amorphous SiO2 with a surface OH density of 4.1 nm⁻², band of the antisymmetric C-H stretch of CH3 bonded to Si (4 modes per cell) at the reacting site after the step O-H* + SiMe3(OEt) → O-SiMe2(OEt)* + CH4, cell covering 1.5 square nanometres / DFT-PBEsol (remark: one small patch, and a learned potential made the glass; the product may have lower forms) / average bond length for the stretching mode: 1.103 Å